DFT results

Crystal; Symmetry; Case; Theory; Net spin on all the Au atoms [electrons]; Net spin on all the C atoms [electrons]
C; Fd-3m; Au on C's site, charge -2, spin 1/2, about Cs symmetry; PBEsol on HSE06 geometries; 0.24; 0.76